First-principles data

DFT-HSE06 run on Zr8AlGe7O32 (I-4) finished: ΔEf = -2.7 eV per atom
r2SCAN+rVV10 run on GaN (gallium mononitride) finished: compression modulus = 201 GPa [experiment: bulk modulus 188 GPa (hexagonal)]
DFT-r2SCAN run on Mn3Ta(331) surface (Fm-3m) finished: workfunction = 4.0 eV
DFT-r2SCAN run on Co20Mn3B6 (Fm-3m) finished: compression modulus = 204 GPa
derived from a search for surface states (r2SCAN) run on BeCdS2 (Pna21) (remark: may differ on a face or cut of like energy) finished: bulk bandgap retention at the surface with a semilocal functional = 100 %
r2SCAN+rVV10 run on Y2CuTe (Cmcm) finished: ΔEf = -0.9 eV per atom
DFT-r2SCAN run on eta-Ta2N3(100) surface finished: r2SCAN-calculated hydrogen adsorption energy ΔE_H = -1.08 eV, ΔE_OH* (r2SCAN) = -1.151 eV, r2SCAN adsorption energy of H relative to that of OH = 0.07 eV
DFT-r2SCAN run on HfZrO4 (hafnium zirconate) (P21/c) (remark: without LO-TO splitting) finished: maximum zone-center phonon frequency (no LO-TO splitting) = 790 cm^-1
PBE0 run on BaS4O13 (C2/c) finished: computed electronic band gap = 7.9 eV
DFT-r2SCAN run on Hg3Hf5(112) surface (I4/mcm) finished: workfunction = 3.9 eV
DFT-r2SCAN run on BaPd2SnSb (P21/m), (101) surface finished: specific surface energy = 0.8 J/m2
DFT-r2SCAN run on AlNb4GeC2 (P-6m2) finished: compression modulus = 191 GPa
RPBE run on BaSrBi3 (Pnna), (110) surface finished: E_ads(N) from RPBE = 1.09 eV
r2SCAN+rVV10 run on CuZn2B3C16N16 (Cm), NSP calculation finished: computed smallest direct band-gap energy Eg,dir = 2.81 eV
G0W0 with spin-orbit coupling run on SnMgBi2O6 (R3) finished: computed electronic band gap = 4.1 eV
DFT-r2SCAN run on Cs8Cd7In8MoF48 (Cm) finished: theoretical density = 4.82 g/cm³, formation energy ΔEcp relative to the most competing phases = 22 meV/atom, cohesive energy of the solid = 3.88 eV per atom, total density of states (TDOS) at EF = 0.05 per eV per atom